First-principles data

Formula  Space group  Case  Theory  Remark  Surface energy per unit area [J m-2]
SnTe₂ (tin ditelluride)  I4/mcm, tetragonal  (211) surface plane  r²SCAN+rVV10  -  0.29
MgCd3Se4  Pmn21  (210) surface  r²SCAN+rVV10  -  0.47
HgZn4TeSe4  Imm2  (110) surface  DFT (r2SCAN)  -  0.43
Co₃Sn₇  Im3̄m, cubic  (111) surface plane, treated as non-magnetic  DFT (r2SCAN)  -  0.64
Zr₄Pd₂N  Fd3̄m, cubic  (110) surface plane  DFT (r2SCAN)  -  2.04
Ba₈As₅Cl  I4̄, tetragonal  (112) surface plane  r²SCAN+rVV10  may be polar  0.64
Cd₂Sn₂As₃P  C2, monoclinic  (401̄) surface plane  r²SCAN+rVV10  -  0.80
Zr₂N  P4₂/mnm, tetragonal  (310) surface plane  r²SCAN+rVV10  -  2.44
BaTi4O9  Pmmn  (001) surface  DFT (r2SCAN)  -  0.61
TaRuPd₂  I4/mmm, tetragonal  (112) surface plane  DFT (r2SCAN)  -  2.10
CsNdZnTe₃  Cmcm, orthorhombic  (011) surface plane  DFT (r2SCAN)  -  0.29
Rb2NaMoCl6  Fm-3m  (221) surface  r²SCAN+U+rVV10  -  0.40
AgCd₂GaSe₂S₂  Cm, monoclinic  (010) surface plane  r²SCAN+rVV10  -  0.35
ScAlN2  Pna21  (320) surface  DFT (r2SCAN)  -  1.90
calcium ferrite-type strontium indate  -  (100) surface plane  DFT (r2SCAN)  -  1.19
Sb₅Se₅S₂  P1, triclinic  (101̄) surface plane  DFT (r2SCAN)  -  0.18
orthorhombic MgGeN2  Pna21  (210) surface  DFT-PBEsol  -  1.91
Zr₆NiAl₂  P6̄2m, hexagonal  (213̄1) surface plane, treated as non-magnetic  DFT (r2SCAN)  -  1.89
1T-TiSeS  -  (0001) surface plane  r²SCAN+rVV10  -  0.18
ordered Hf₀.₅Ti₂.₅C₂  C2/m, monoclinic  (110) surface plane  DFT (r2SCAN)  -  2.15
PrCo₂Ge₂  I4/mmm, tetragonal  (001) surface plane, treated as non-magnetic  DFT (r2SCAN)  -  1.35
BiCu₂O₄  I4₁/a, tetragonal  (101) surface plane  r²SCAN+rVV10  -  1.23
CaZn15Be16Te32  I-4m2  (211) surface  DFT (r2SCAN)  -  0.51
Zr₄GeN₂  Cmcm, orthorhombic  (023) surface plane  DFT (r2SCAN)  -  1.87
Ir₄Al₁₃  C2/m, monoclinic  (111̄) surface plane  DFT (r2SCAN)  -  1.27
Hf₅Sn₃  P6₃/mcm, hexagonal  (101̄1) surface plane  DFT (r2SCAN)  -  1.71
Sc₂GeTe₄  C2/m, monoclinic  (100) surface plane  DFT (r2SCAN)  may be polar  0.38
Co₂InGe  Fm3̄m, cubic  (331) surface plane  DFT (r2SCAN)  -  0.83
CuGa₃As₂Te₂  P4̄m2, tetragonal  (114) surface plane  r²SCAN+rVV10  -  0.64
Mn₃Fe₉Co  P1, triclinic  (11̄2) surface plane  DFT (r2SCAN)  -  2.20
V20PdSi4C7  Cmm2  (112) surface  DFT (r2SCAN)  -  2.63
Sc3HgN  Pm-3m  (100) surface  r²SCAN+rVV10  -  1.78